DFT-PBEsol run on MnSi₂, thin (001)-oriented layer, about 15 Å thick finished: lattice parameter a = 3.072 Å, average nearest-neighbor distance = 2.420 Å, z_max − z_min of the atomic positions = 13.61 Å
DFT-HSE06 run on TiIr₄Al₅ (P4/mmm, tetragonal), (110) slab, 6.2 Å film finished: calculated electronic band gap = 0.00 eV